Calculated properties

CoRh₂Te₄, (001) slab, about 12 Å thick (on the ordered crystal's own axes)
functional: HSE06
remark: doubtful
workfunction: 4.67 eV

Bi₄MoWO₁₂ [C2]
functional: LDA
remark: doubtful
electron effective mass m*: 1.26 m₀